DFT results

Formula & System & Method & Remark & Result \\
\hline
free-standing (100) slab of antipolar orthorhombic (Pbca) Hf$_{0.5}$Zr$_{0.5}$O$_{2}$ with 6 cation layers & hkl for a 10.0 × 5.2 × 5.1 Å cell, Hf/Zr planes alternating, 1 × (O → 2 Cl) per face per 27 Å² & HSE06 on r²SCAN+rVV10 geometries & not checked against measurements; the k-mesh can miss a band edge & electron affinity (EA) based on the bulk conduction band edge, averaged over the top and bottom surfaces 4.15 eV \\
unsupported 8-cation-layer (001) slab cleaved from ferroelectric o-HfO$_{2}$ (Pca21) & polar axis along c, 1×2 supercell, 1 O²⁻ transferred from the negative to the positive surface per 52 Å² & r²SCAN+rVV10 & not checked against measurements; the k-mesh can miss a band edge & E$_{ea}$ relative to the bulk conduction-band edge (negatively polarised face) 3.00 eV \\